DFT results

| crystal | theory | remark | TS bond distance of the cleaving N–N bond [angstrom] | ν_imag of the transition state (magnitude, slab frozen) [cm^-1] | net Bader charge on the adsorbate in the activated complex [e] | ZPE correction to the forward barrier [eV] |
|---|---|---|---|---|---|---|
| the reaction (CH3)2NNH2* → N(CH3)2* + NH2* on Cu(111) | rev-vdW-DF2 | - | 2.17 | 269 | -0.30 | -0.15 |
| the reaction N2* → 2 N* on N/Ti-terminated TiN(100) | rev-vdW-DF2 | a much lower path may exist | 2.04 | 362 | -1.46 | -0.05 |
| NH2NH* → NH2* + NH* on Rh(211) | rev-vdW-DF2 | - | 2.06 | 329 | -0.46 | -0.13 |
| N-transfer step from adsorbed NH2N to the Ni(111) surface, NH2N* → NH2* + N* | rev-vdW-DF2 | - | 1.84 | 446 | -0.70 | -0.05 |